{"formula": "intermetallic TaNb2Pt3Al6", "sg": "Cmmm, No. 65", "xc": "PET-OMat-S (machine-learned potential)", "remark": "doubtful: the cell and its end members may not have kept one structure", "energy of mixing ΔE_mix (reference states: NbPtAl2 and TaPtAl2, both in space group P4/mmm) [meV/atom]": -0.127}